DFT results

[r²SCAN] Sr8Al in #139: colour CIELAB (L*) = 83, colour CIELAB (a*) = -1, colour CIELAB (b*) = 9, colour CIELAB (C*) = 9
[r2SCAN+rVV10] KNaZnCl4 in P21/m: nearest neighbours (Zn–Cl) = 2.23 Å, nearest neighbours (Na–Cl) = 2.78 Å, nearest neighbours (K–Cl) = 3.02 Å